Computed values

[HSE06] HoTlS₂ (space group #166): ε_inf = 6.41, refractive index (RI) = 2.53, optical birefringence = 0.126, reflectivity below the band gap = 0.188, α_e = 15.6 Å³ per formula unit
[HSE06] Ta₃AsP₆O₂₄ (space group #146): ε_inf = 3.07, refractive index (RI) = 1.75, optical birefringence = 0.025, reflectivity below the band gap = 0.074, α_e = 47.0 Å³ per formula unit
[r²SCAN] Na2Te2O5 (space group C2/c): ε_inf = 3.59, ε_ionic = 14.3, refractive index (RI) = 1.90, optical birefringence = 0.267, reflectivity below the band gap = 0.096, α_e = 15.1 Å³ per formula unit
[r²SCAN] BeCd₃S₄ (space group #215): ε_inf = 5.42, ε_ionic = 3.58, refractive index (RI) = 2.33, optical birefringence = 0.000, reflectivity below the band gap = 0.159, α_e = 25.2 Å³ per formula unit
[r²SCAN] Al₂La₂GeS₈ (space group #36): ε_inf = 5.93, ε_ionic = 7.81, refractive index (RI) = 2.44, optical birefringence = 0.073, reflectivity below the band gap = 0.175, α_e = 44.1 Å³ per formula unit
[HSE06] Ga₂MgGeO₆ (space group #15): ε_inf = 3.13, refractive index (RI) = 1.77, optical birefringence = 0.017, reflectivity below the band gap = 0.077, α_e = 11.7 Å³ per formula unit
[HSE06] HfSr₆O₈ (space group #225): ε_inf = 3.20, refractive index (RI) = 1.79, optical birefringence = 0.000, reflectivity below the band gap = 0.080, α_e = 26.3 Å³ per formula unit
[PBEsol+U] Fe5O7 (space group Cm): ε_inf = 9.96, ε_ionic = 38.0, refractive index (RI) = 3.16, optical birefringence = 0.307, reflectivity below the band gap = 0.269, α_e = 20.8 Å³ per formula unit
[r2SCAN and HSE06] MnMg₅S₆ (space group #12): ε_inf = 5.24, ε_ionic = 10.7, refractive index (RI) = 2.29, optical birefringence = 0.002, reflectivity below the band gap = 0.154, α_e = 29.5 Å³ per formula unit
[r2SCAN and r2SCAN+rVV10] AgInGeTe4 (space group I-4): ε_inf = 11.2, ε_ionic = 2.49, refractive index (RI) = 3.34, optical birefringence = 0.013, reflectivity below the band gap = 0.291, α_e = 41.4 Å³ per formula unit
[HSE06] BeLiN₂H₅F₄ (space group #33): ε_inf = 1.98, refractive index (RI) = 1.41, optical birefringence = 0.011, reflectivity below the band gap = 0.028, α_e = 6.38 Å³ per formula unit; vs observed: refractive index = 1.3985 (single crystal, at 644 nm, least principal value)
[r2SCAN+U and HSE06] Fe₃YBa₂O₈ (space group #123): ε_inf = 4.88, ε_ionic = 17.9, refractive index (RI) = 2.21, optical birefringence = 0.050, reflectivity below the band gap = 0.142, α_e = 24.5 Å³ per formula unit
[r²SCAN] AlZn₂CuSe₄ (space group #121): ε_inf = 6.73, ε_ionic = 2.58, refractive index (RI) = 2.59, optical birefringence = 0.004, reflectivity below the band gap = 0.197, α_e = 27.8 Å³ per formula unit
[HSE06] NiPr₂O₄ (space group #139): ε_inf = 4.67, refractive index (RI) = 2.16, optical birefringence = 0.100, reflectivity below the band gap = 0.135, α_e = 12.1 Å³ per formula unit
[r2SCAN and r2SCAN+rVV10] Ba₃SbBO₃ (space group #194): ε_inf = 5.00, ε_ionic = 7.60, refractive index (RI) = 2.24, optical birefringence = 0.020, reflectivity below the band gap = 0.146, α_e = 26.6 Å³ per formula unit
[HSE06] GaBaSbO₅ (space group #15): ε_inf = 3.51, refractive index (RI) = 1.87, optical birefringence = 0.061, reflectivity below the band gap = 0.092, α_e = 12.4 Å³ per formula unit
[HSE06] Al₄CON₂ (space group #121): ε_inf = 4.53, refractive index (RI) = 2.13, optical birefringence = 0.015, reflectivity below the band gap = 0.130, α_e = 11.1 Å³ per formula unit
[HSE06] Gd2CF2 (space group P-3m1): ε_inf = 5.92, refractive index (RI) = 2.43, optical birefringence = 0.590, reflectivity below the band gap = 0.174, α_e = 11.5 Å³ per formula unit
[HSE06] FeAgSi₂O₆ (space group #15): ε_inf = 3.56, refractive index (RI) = 1.89, optical birefringence = 0.036, reflectivity below the band gap = 0.094, α_e = 12.2 Å³ per formula unit
[r²SCAN] Bi₂Sr₂O₂S₃ (space group #12): ε_inf = 7.03, ε_ionic = 43.6, refractive index (RI) = 2.65, optical birefringence = 0.858, reflectivity below the band gap = 0.204, α_e = 32.8 Å³ per formula unit
[HSE06] MoZrBa₂O₆ (space group #139): ε_inf = 5.10, refractive index (RI) = 2.26, optical birefringence = 0.007, reflectivity below the band gap = 0.149, α_e = 19.6 Å³ per formula unit
[HSE06] rock-salt ZnO (space group Fm-3m): ε_inf = 4.40, refractive index (RI) = 2.10, optical birefringence = 0.000, reflectivity below the band gap = 0.126, α_e = 2.46 Å³ per formula unit; vs observed: ZnO (P63mc): refractive index = 2.01 (at 633 nm); ZnO (wurtzite, P63mc): electronic permittivity = 3.75; ZnO (zincite, P63mc): size of the birefringence = 0.016 (at 589 nm, natural crystal, 99.63% ZnO)
[r²SCAN] alpha-MgSO₄: ε_inf = 2.51, ε_ionic = 3.92, refractive index (RI) = 1.58, optical birefringence = 0.013, reflectivity below the band gap = 0.051, α_e = 5.28 Å³ per formula unit; vs observed: refractive index = 1.56 (orthorhombic, at 589 nm, single value)
[r²SCAN] LaSeF (space group #194): ε_inf = 5.78, ε_ionic = 13.0, refractive index (RI) = 2.40, optical birefringence = 0.095, reflectivity below the band gap = 0.170, α_e = 9.34 Å³ per formula unit
[r2SCAN and PBEsol+U] Cu₂Nd₂Ba₄O₉ (space group #118) (remark: has imaginary modes): ε_inf = 5.58, refractive index (RI) = 2.36, optical birefringence = 0.407, reflectivity below the band gap = 0.164, α_e = 40.0 Å³ per formula unit, highest LO frequency of the IR-active modes = 599 1/cm
[HSE06] GaYF₆ (space group #225): ε_inf = 1.91, refractive index (RI) = 1.38, optical birefringence = 0.000, reflectivity below the band gap = 0.026, α_e = 7.42 Å³ per formula unit
[r²SCAN] CsNH₂SO₃ (space group #14): ε_inf = 2.36, ε_ionic = 3.10, refractive index (RI) = 1.54, optical birefringence = 0.017, reflectivity below the band gap = 0.045, α_e = 8.82 Å³ per formula unit
[HSE06] MgBa₂C₆O₆N₆ (space group #148): ε_inf = 3.21, refractive index (RI) = 1.79, optical birefringence = 0.297, reflectivity below the band gap = 0.081, α_e = 24.2 Å³ per formula unit
[r2SCAN+U and HSE06] NiTi4(PO4)6 (space group R-3): ε_inf = 3.37, ε_ionic = 8.25, refractive index (RI) = 1.84, optical birefringence = 0.034, reflectivity below the band gap = 0.087, α_e = 45.9 Å³ per formula unit
[HSE06] Ta2O5 (space group Cmcm): ε_inf = 3.84, refractive index (RI) = 1.96, optical birefringence = 0.034, reflectivity below the band gap = 0.105, α_e = 11.4 Å³ per formula unit; vs observed: Ta2O5 (phase not stated): electronic permittivity = 4.84 (from refractive index squared), refractive index = 2.28 (at 400 nm)
[HSE06] FeTlBr₃ (space group #62): ε_inf = 4.57, refractive index (RI) = 2.14, optical birefringence = 0.015, reflectivity below the band gap = 0.132, α_e = 17.9 Å³ per formula unit
[HSE06] RhPtCa₂O₆ (space group #12): ε_inf = 6.68, refractive index (RI) = 2.58, optical birefringence = 0.759, reflectivity below the band gap = 0.195, α_e = 17.6 Å³ per formula unit